Calculated properties

PBEsol+DMFT run on YCo₂Si₂ (space group I4/mmm) finished: max. long-lived d moment (PM state) = 0.136 μB, largest equal-time local magnetic moment of any d shell = 1.374 μB, ratio of the quasiparticle effective mass to the band mass = 1.250
PBEsol+DMFT run on RhCo6Pd (space group P-6m2) finished: max. long-lived d moment (PM state) = 0.990 μB, largest equal-time local magnetic moment of any d shell = 1.697 μB, ratio of the quasiparticle effective mass to the band mass = 2.436
PBEsol+DMFT run on RhCo₃Ni₂Ga₆ (space group I4/mmm), +3% equibiaxial strain in (110) finished: max. long-lived d moment (PM state) = 0.366 μB, largest equal-time local magnetic moment of any d shell = 1.424 μB, ratio of the quasiparticle effective mass to the band mass = 1.528
PBEsol+DMFT run on Hf₃Mn₂Ag (space group P4/mmm) finished: max. long-lived d moment (PM state) = 0.320 μB, largest equal-time local magnetic moment of any d shell = 1.813 μB, ratio of the quasiparticle effective mass to the band mass = 1.269
PBEsol+DMFT run on MnRu₄Si₃ (space group I4/mmm), same cell size and shape as MnRu₄Ge₃ finished: max. long-lived d moment (PM state) = 3.469 μB, largest equal-time local magnetic moment of any d shell = 3.654 μB
PBEsol+DMFT run on B2 MnNi (space group Pm3̄m) finished: max. long-lived d moment (PM state) = 3.535 μB, largest equal-time local magnetic moment of any d shell = 3.686 μB
PBEsol+DMFT run on VSeSN₃Cl₂ (space group P1̄) finished: max. long-lived d moment (PM state) = 0.000 μB, largest equal-time local magnetic moment of any d shell = 1.595 μB
PBEsol+DMFT run on HfTiN (space group P4/nmm), same cell size and shape as HfCrN finished: max. long-lived d moment (PM state) = 0.240 μB, largest equal-time local magnetic moment of any d shell = 1.610 μB, ratio of the quasiparticle effective mass to the band mass = 1.196
PBEsol+DMFT run on Fe₂Pd₈Ga (space group C2/m) finished: max. long-lived d moment (PM state) = 2.941 μB, largest equal-time local magnetic moment of any d shell = 3.054 μB
PBEsol+DMFT run on TiPtTe₄ (space group P2/m) finished: max. long-lived d moment (PM state) = 0.281 μB, largest equal-time local magnetic moment of any d shell = 1.549 μB, ratio of the quasiparticle effective mass to the band mass = 1.214
PBEsol+DMFT run on La₃Ni₂N₆ (space group I4/mmm), P = 6 GPa finished: max. long-lived d moment (PM state) = 0.000 μB, largest equal-time local magnetic moment of any d shell = 1.108 μB, ratio of the quasiparticle effective mass to the band mass = 1.035
PBEsol+DMFT run on Rh₅Ni₃ (space group I4̄m2) finished: max. long-lived d moment (PM state) = 0.267 μB, largest equal-time local magnetic moment of any d shell = 1.295 μB, ratio of the quasiparticle effective mass to the band mass = 1.519
PBEsol+DMFT run on CoNiInSb (space group Pmma), -3% equibiaxial strain in (100) finished: max. long-lived d moment (PM state) = 0.345 μB, largest equal-time local magnetic moment of any d shell = 1.397 μB, ratio of the quasiparticle effective mass to the band mass = 1.519
PBEsol+DMFT run on MnS (space group P6₃mc) (remark: not the ground state) finished: max. long-lived d moment (PM state) = 4.804 μB, largest equal-time local magnetic moment of any d shell = 4.824 μB
PBEsol+DMFT run on TiCo5 (space group F-43m), +1.5% biaxial strain in the (001) plane finished: max. long-lived d moment (PM state) = 1.323 μB, largest equal-time local magnetic moment of any d shell = 1.760 μB, ratio of the quasiparticle effective mass to the band mass = 2.469
PBEsol+DMFT run on Ru₄Cu (space group I4/m) finished: max. long-lived d moment (PM state) = 0.195 μB, largest equal-time local magnetic moment of any d shell = 1.603 μB, ratio of the quasiparticle effective mass to the band mass = 1.264
PBEsol+DMFT run on CaTiSeO₆ (space group P312), same cell size and shape as CaGeSeO₆ finished: max. long-lived d moment (PM state) = 0.000 μB, largest equal-time local magnetic moment of any d shell = 1.151 μB
PBEsol+DMFT run on Sn₂TiS₂Se₄ (space group P3m1) finished: max. long-lived d moment (PM state) = 0.042 μB, largest equal-time local magnetic moment of any d shell = 1.444 μB
PBEsol+DMFT run on Ba₂Pd₃O₅ (space group Cmmm) finished: max. long-lived d moment (PM state) = 0.031 μB, largest equal-time local magnetic moment of any d shell = 0.803 μB
PBEsol+DMFT run on TiTaO₄ (space group Pnc2) finished: max. long-lived d moment (PM state) = 0.927 μB, largest equal-time local magnetic moment of any d shell = 1.330 μB
PBEsol+DMFT run on CoNi2In3 (space group P-3m1) finished: max. long-lived d moment (PM state) = 0.572 μB, largest equal-time local magnetic moment of any d shell = 1.447 μB, ratio of the quasiparticle effective mass to the band mass = 1.679
PBEsol+DMFT run on CoRu₂Pd (space group P4/mmm) finished: max. long-lived d moment (PM state) = 0.588 μB, largest equal-time local magnetic moment of any d shell = 1.603 μB, ratio of the quasiparticle effective mass to the band mass = 1.566
PBEsol+DMFT run on CaLaPt₂Ni₆B₂ (space group P6/mmm), +1% equibiaxial strain in (0001) finished: max. long-lived d moment (PM state) = 0.031 μB, largest equal-time local magnetic moment of any d shell = 1.016 μB, ratio of the quasiparticle effective mass to the band mass = 1.232
PBEsol+DMFT run on W₃Nb (space group Cmcm) finished: max. long-lived d moment (PM state) = 0.071 μB, largest equal-time local magnetic moment of any d shell = 1.696 μB, ratio of the quasiparticle effective mass to the band mass = 1.017